Computed values

Formula & Space group & Case & Method & Remark & Result & measured \\
\hline
Li$_2$AgSn$_2$ & I4$_1$/amd & - & PBEsol & - & DOS within ~0.2 eV of E$_F$ 0.244 states/eV per atom & - \\
FeNiC$_2$O$_6$ & R-3 & - & LDA & not the ground state & DOS within ~0.2 eV of E$_F$ 0.489 states/eV per atom; spin polarisation near the Fermi level -100 %; maximum spin magnetic moment on a single atom 3.522 μB & - \\
aluminium antimonide & Cm & space group Cm before optimization & LDA & - & ΔH$_f$ 0.07 eV per atom & AlSb (zincblende, F-43m): formation enthalpy = -50.2 kJ/mol, or -0.26 eV/atom (300 K) \\
WVO$_4$ & Pmma & uniaxially strained by +0.5% along [100] & PBE & - & DOS within ~0.4 eV of E$_F$ 0.515 states/eV per atom; spin polarisation near the Fermi level 30.06 %; maximum spin magnetic moment on a single atom 1.400 μB; strain energy E$_s$ 0.069 meV/atom; uniaxial normal stress (compression negative) 0.137 GPa & - \\
ordered GaP$_{0.875}$Sb$_{0.125}$ & Cm & uniaxially strained by +3% along [010] & PET-OMat-S (machine-learned potential) & - & strain energy E$_s$ 6.442 meV/atom; uniaxial normal stress (compression negative) 3.073 GPa & - \\
AgSrAs & P4$_2$/mmc & - & PET-OMAD-S (machine-learned potential) & without LO-TO splitting & highest optical phonon frequency at Γ 315 cm-1 & - \\
ordered ScIn$_{0.5}$Ga$_{0.5}$S$_3$ & P-3m1 & - & SevenNet-l3i5 (machine-learned potential) & - & elastic stiffness coefficient c$_{11}$ 85.93 GPa; elastic stiffness coefficient c$_{12}$ 91.14 GPa; elastic stiffness coefficient c$_{13}$ 34.11 GPa; elastic stiffness coefficient c$_{33}$ 121.6 GPa; elastic stiffness coefficient c$_{44}$ 26.83 GPa & - \\
Ba$_3$IrMn$_2$O$_9$ & R3m & - & PBEsol & - & mean atomic volume 13.0 A^3/atom & - \\
Mg2Zn3O5 & R-3m & at 3 GPa & PBE & - & volume change -1.786 % & - \\
GeBiSbTe4 & #160 & +1.6% uniaxial strain along [1-100] & rev-vdW-DF2 & - & calculated bandgap energy 0.00 eV & unstrained GeBiSbTe4 (trigonal, R-3m): band gap = 0.2 eV \\
HfMn$_2$ & P6$_3$/mmc & - & WC & - & DOS within ~0.4 eV of E$_F$ 1.296 states/eV per atom & - \\
InB$_3$N$_4$ & Imm2 & - & PBE+D3(BJ) & - & mean atomic volume 11.4 A^3/atom & - \\
ferrous selenide & - & sheet, biaxial strain ε$_∥$ = -2% & PET-OMAD-S (machine-learned potential) & - & wavenumber of the lowest-lying optical phonon at the Brillouin zone centre (negative if imaginary) 141.2 cm-1 & - \\
Ti4CAs & I-4m2 & - & SevenNet-l3i5 (machine-learned potential) & without LO-TO splitting & highest optical phonon frequency at Γ 630 cm-1 & - \\
CdHgZnS3 & P3m1 & -2.4% biaxial strain in the (0001) plane & WC & - & calculated bandgap energy 0.36 eV & - \\
Sn$_3$PtTe$_8$ & C2/m & - & PBE+D3(BJ) & - & mean atomic volume 28.5 A^3/atom & - \\
LaNi$_2$SnSi & I4mm & - & PBEsol & - & DOS within ~0.2 eV of E$_F$ 0.757 states/eV per atom & - \\
TaTiV$_2$O$_8$ & Cm & - & MACE-MPA-0 (machine-learned potential) & - & mean atomic volume 12.8 A^3/atom & - \\
stannite copper iron tin sulfide & - & uniaxially strained by +1.5% along [110] & LDA & - & net spin moment 0.44 Bohr magnetons per atom & - \\
zinc silicon nitride & P-6m2 & at p = 6 GPa & rev-vdW-DF2 & - & DOS within ~0.2 eV of E$_F$ 0.378 states/eV per atom; mean Fermi velocity ⟨v$_F$⟩ 3.652 10⁵ m/s & - \\
Zr$_3$Mo$_3$C$_2$N$_4$ & P3m1 & - & PBE & - & mean atomic volume 11.6 A^3/atom & - \\
Ce$_2$YScO$_6$ & P3m1 & at p = 8 GPa & LDA (VWN) & - & maximum spin magnetic moment on a single atom 0.843 μB & - \\
Zr$_2$PtNiSn$_2$ & R3m & uniaxially strained by -1.5% along [1-100] & PBE & - & calculated lowest direct band-gap energy E$_{dir}$ 0.996 eV & - \\
ZnHfTa$_2$O$_8$ & P2 & - & PBE & - & ΔH$_f$ -2.80 eV per atom & - \\